Simulation summary

* In₄Al₅Ga₃P₆As₆ (P1): DFT (LDA) (remark: doubtful: it includes the strain energy of another functional's geometry) In₂Ga₄P₃As₃–In₂Al₄P₃As₃ mixing energy (P1 endmembers as reference) 2.202 meV per atom
* In4AlGa7P6As6 (P1): DFT (LDA) (remark: doubtful: it includes the strain energy of another functional's geometry) In₂Ga₄P₃As₃–In₂Al₄P₃As₃ mixing energy (P1 endmembers as reference) 2.299 meV per atom